DFT results

Ag2LiSbS4 in I-42m, no. 121; DFT (PBEsol); frequency of the lowest Γ-point optical mode (negative values denote imaginary frequencies): 40.26 cm^-1
LiMg2AlSe4 in I-4, no. 82; SevenNet-l3i5 (machine-learned potential); V/N: 25.2 Å3/atom
Li2IrBr2Cl4 in P-1, no. 2, ε_biax = +2% in the (001) plane; r2SCAN-L; theoretical VBM–CBM gap: 0.00 eV
ZrW2 in P63/mmc, no. 194; DFT (r2SCAN); elastic modulus C33: 347.3 GPa; elastic modulus C44: 73.24 GPa; Hill-averaged Poisson ratio: 0.324; polycrystalline P-wave velocity: 4.977 km/s; S-wave velocity of the polycrystalline material: 2.542 km/s; Debye temperature from elastic wave velocities: 320.4 K
NiAuIn in Imma, no. 74, [010] axis strained uniaxially by -0.8%; WC; theoretical VBM–CBM gap: 0.00 eV
MnN2Se2 in P-3m1, no. 164, ε_biax = +3% in the (0001) plane; hybrid DFT (HSE06); theoretical VBM–CBM gap: 0.21 eV
TaNbO5 in Cm, +1.5% shear strain between [001] and [010]; DFT (r2SCAN) (remark: doubtful: it relaxed to a cell whose proportions differ from the given one's by over 8%); theoretical minimum direct band gap: 3.395 eV
Mg2Y6N in Fm-3m, no. 225, (001) in-plane biaxial strain of -2.4%, no out-of-plane cell relaxation; r2SCAN+SOC; average DOS within approximately ±0.2 eV of the Fermi level: 0.812 states/eV per atom; total energy per atom referenced to zero strain: 13.02 meV per atom; avg. in-plane stress (+ = tension): -3.327 GPa
Hf2InP in P63/mmc, -0.75% biaxial strain in the (0001) plane; DFT (r2SCAN); average DOS within approximately ±0.2 eV of the Fermi level: 0.273 states/eV per atom; total energy per atom referenced to zero strain: 1.238 meV per atom; avg. in-plane stress (+ = tension): -1.287 GPa
InAl3S4 in P63mc, no. 186; HSE06+D3(BJ); theoretical minimum direct band gap: 3.132 eV; median of the energy distribution of optical transitions: 6.621 eV
La2PdAl in P4/mmm; DFT (r2SCAN) (remark: doubtful: it relaxed to a cell whose proportions differ from the given one's by over 8%); V/N: 26.2 Å3/atom
ZrTa2Al4 in I4/mmm, no. 139; AM05; average DOS within approximately ±0.2 eV of the Fermi level: 0.318 states/eV per atom